Calculated properties

| Formula | Space group | Case | Method | Remark | Result |
|---|---|---|---|---|---|
| AgNi(SO4)2 | P-1 | (10-2) surface, ending in O over O | DFT-r2SCAN | - | γ_surf 0.41 J m-2 |
| distrontium stannate | P4₂/ncm | (100) slab, terminated by a half-occupied layer of O, with O beneath | DFT-r2SCAN | - | perpendicular relaxation of the outermost oxygen atoms away from the slab's central plane -0.37 Å |
| orthorhombic yttrium trifluoride | - | interstitial copper atom | DFT-HSE06 | further charges may be stable | emission bandwidth at room temperature for electron capture by a center of charge +2 0.89 eV |
| luzonite-type InGa₃P₄ | P4̄3m | vacancy on the gallium sublattice | r2SCAN with HSE06 band edges | further charges may be stable | luminescence band width at room temperature for capture of a hole by the defect with charge 0 0.34 eV |